Calculated properties

Ba2SnGe in #38
functional: GGA-PBEsol
lowest q = 0 optical phonon frequency ν_opt (minus sign if imaginary): 65.29 cm-1

eta-Ti3N2
functional: PET-MAD-S 1.6 (machine-learned potential)
lowest q = 0 optical phonon frequency ν_opt (minus sign if imaginary): 163.3 cm-1

Cr2Mn3Al in #123
functional: GGA-PBEsol
lowest q = 0 optical phonon frequency ν_opt (minus sign if imaginary): 96.16 cm-1

Ba2Ag2AsSb in #187
functional: PET-MAD-S 1.6+D3(BJ) (machine-learned potential)
lowest q = 0 optical phonon frequency ν_opt (minus sign if imaginary): 59.27 cm-1

HfTiSi4 in #22
functional: GGA-PBEsol
lowest q = 0 optical phonon frequency ν_opt (minus sign if imaginary): 159.7 cm-1

Bi4Sb2S2Te7 in #1
functional: PET-OMat-S+D3(BJ) (machine-learned potential)
lowest q = 0 optical phonon frequency ν_opt (minus sign if imaginary): 31.43 cm-1

MgScAu2 in #194
functional: GGA-PBEsol
lowest q = 0 optical phonon frequency ν_opt (minus sign if imaginary): 48.99 cm-1

Ni6Cu3Sn2Sb in #164
functional: PET-OMat-S (machine-learned potential)
lowest q = 0 optical phonon frequency ν_opt (minus sign if imaginary): 45.49 cm-1

NbSiSe in #129
functional: rVV10
lowest q = 0 optical phonon frequency ν_opt (minus sign if imaginary): 87.11 cm-1

Y4PdCu2Zn in R-3m
functional: SevenNet-l3i5 (machine-learned potential)
lowest q = 0 optical phonon frequency ν_opt (minus sign if imaginary): 39.74 cm-1

V9Mo in #12
functional: PET-MAD-S 1.6 (machine-learned potential)
lowest q = 0 optical phonon frequency ν_opt (minus sign if imaginary): 147.8 cm-1

Ca6PdBi2 in #189
functional: PET-OMat-S (machine-learned potential)
lowest q = 0 optical phonon frequency ν_opt (minus sign if imaginary): 50.54 cm-1